DFT results

crystal; method; remark; silver self-interstitial migration barrier, [33-2] direction [eV]
Ag self-diffusion along the Σ11 (113)[1-10] symmetric tilt grain boundary in fcc Ag; RPBE; "the same calculation in r2SCAN missed its lab check; may depend on the cell's width"; 0.39